RPBE//rev-vdW-DF2 predicts that the reaction CH3CHCHC* → CH2CHCHC* + H* on Si-terminated ZrSi2(021) (axes c < a < b) has an E_a from the adsorbed reactant of 1.37 eV.
RPBE ΔSCF on r2SCAN+rVV10 geometries gives a C atom (bonded to 2 O and C) of intact adsorbed tBuCOOH on O(2×1)/Mo(110) with threefold-hollow adsorption at θ_O = 0.5 (coverage 0.89 per nm²) (remark: its lab check passed, but had no case like this) a BE(C 1s) relative to the Fermi edge with single-line experimental calibration of 287.30 eV.
ωB97M-V//ωB97X-D3(BJ) gives gaseous Zr(NCO)(OMe)2 (name: (isocyanato)dimethoxozirconium) (remark: not checked against measurements) an adiabatic IP of 6.37 eV.
PBEsol ΔSCF on r2SCAN+rVV10 geometries predicts that a surface O atom (bonded to 3 Ru, and to Mo of the adsorbate; 0.1 Å above the adsorbate-free surface's top heavy atom) beside intact adsorbed Mo(NMe2)4 on (0001) face of ruthenium with 25% of its hcp hollows filled by oxygen in a 2×2 superstructure (coverage 0.99 per nm²) (remark: its lab check passed, but had no case like this; partly dissociated, with a bond stretched by over 18%) has a BE(O 1s) relative to the Fermi edge with single-line experimental calibration of 530.91 eV.
DD-r2SCAN predicts that C in an interstitial position (C_i) in α-quartz silicon dioxide (net spin 1 μB at charge -1 and 0 μB at charge -2) (remark: such values missed their lab check) has a PL band width W(0 K) for hole capture by the -2 state of 0.73 eV.
ωB97X-D3(BJ) predicts that gaseous HfMeCl3⁺ (doublet, cation of: trichloro(methyl)hafnium) has a Hf–C interatomic distance of 2.500 Å, a central atom–ligand distance d(Hf–Cl) of 2.272 Å, a smallest C–Hf–Cl bond angle of 104 deg, a largest C–Hf–Cl bond angle of 105 deg and a chlorine–hafnium–chlorine angle of 114 deg.
HISS gives Pt in an interstitial position (Pt_i) in 4H-silicon carbide (net spin 1 μB at charge +1 and 0 μB at charge 0) (remark: such barriers missed their lab check, and real ones can be far lower) an electron capture barrier E_b (classical, CCD, initial charge state q = +1) of 0.94 eV, a Marcus barrier for electron capture in charge state +1 of 0.90 eV and a non-radiative hole-capture barrier by Marcus theory, starting from charge state 0 of 0.15 eV.
r2SCAN predicts that the vacancy-H pair (V_As–H_i) in zinc-blende aluminum arsenide (in its lowest form at each charge) (remark: not checked against measurements) has a trap level E_t − E_v (2+/0) of 0.65 eV, a pressure coefficient of the energy separation from the VBM up to the (+2/0) level of -77 meV/GPa and a rate of change with pressure of E_C − E_T for the (+2/0) level of 57 meV/GPa.
r2SCAN gives Te replacing O (Te_O) in m-zirconium oxide (on the O site with 4 Zr neighbours at a mean 2.21 Å, net spin 1 μB at charge +5 and 0 μB at charge +4, in a metastable form at charge +4) (remark: it has rearranged away from the named sites; one charge is never the lowest (negative U); an unsure charge correction; such values missed their lab check) an emission linewidth at 0 K for electron capture by the +5 charge state of 0.46 eV.
r2SCAN predicts that a Zn atom (bonded to 4 O; 2.71 Å from the defect) at interstitial H (charge -1; as a hydroxyl; nearest metals Zn at 2.4 Å, Zn at 2.6 Å, Zn at 2.7 Å, Zn at 2.7 Å and Zn at 2.9 Å) in amorphous In-Zn-O with In:Zn = 1:1 (remark: such values missed their lab check; a learned potential made the glass; it may ionize in a larger cell; metals trap two of the electrons, and in HSE06 such forms are almost never as stable as charge +1; includes a lasting rearrangement of the glass) has a ⁶⁷Zn NMR quadrupolar coupling parameter C_Q of 23.9 MHz and an asymmetry parameter of the nuclear quadrupole interaction of 0.60.
r2SCAN+rVV10 predicts that a β-Ga2O3 film (C2/m phase, (-201) orientation, free-standing, 6 cation layers) (indexed on a 12.2 × 3.0 × 5.8 Å cell, 2×1 cell, with 4 HF taken up on each face per 45 Å² cell) (remark: not checked against measurements) has an average net cation charge from Bader analysis in cation layer 1 from the surface, mean of both surfaces of 2.04 e, an average net cation charge from Bader analysis in cation layer 2 from the surface, mean of both surfaces of 1.96 e and an average net cation charge from Bader analysis in cation layer 3 from the surface, mean of both surfaces of 1.95 e.
LDA predicts that polar Pca2₁ ZrO2 with cation-site fractions of 6.25% In and 6.25% Ta (stress-free, one quasi-random Zr28In2Ta2O64 cell, uniform polarization reversal through the tetragonal structure) (remark: the same calculation in r2SCAN+rVV10 missed its lab check; real films switch at far lower fields) has an intrinsic E_c from the steepest slope of the path (forward) of 10.5 MV/cm and an E_c,int from the path's maximum slope, backward direction of 11.6 MV/cm.
HSE06 on r2SCAN+rVV10 geometries predicts that Ba-doped polar orthorhombic Hf0.5Zr0.5O2 (Pca2₁) with Ba on 3.12% of cation sites and charge-compensating vacancies on 1.56% of O sites (stress-free, one quasi-random Zr16Hf15BaO63 cell, uniform polarization reversal with oxygen crossing the cation planes, through Pbcm) has a computed energy gap (at the transition state) of 5.12 eV.
r2SCAN predicts that wurtzite-structure Al0.67Sc0.33N with 8.33% of its cation sites occupied by La ((0001) film at +3% biaxial strain, one quasi-random Al28Sc16La4N48 cell, uniform polarization reversal through the layered hexagonal structure) (remark: not checked against measurements) has a ferroelectric switching energy barrier of 155.4 meV per formula unit, a ΔE(reversed − initial), same dopant site occupancy of 10.6 meV per formula unit and a spontaneous polarization P_s (half the switched charge along c) of 85.8 μC cm⁻².
rev-vdW-DF2 predicts that subsurface interstitial N under the Al-terminated RuAl(100) surface (the most weakly bound atom of an adsorbed layer of 5.6 N atoms/nm² (4 per cell), with the others left on the surface, most stable site up to 2.15 Å deep) (remark: metastable, as a structure with another adatom moved lies lower) has a maximum host-atom displacement induced by all N atoms in the cell of 0.70 Å and a host-lattice strain energy per cell due to all N atoms of 3.12 eV.
PBEsol on rescaled r2SCAN geometries gives a neutral Zr vacancy (V_Zr) in ZrN (zirconium mononitride) [Fm-3m] (removed Zr referred to the pure element) (remark: not checked against measurements) a formation enthalpy of 3.32 eV.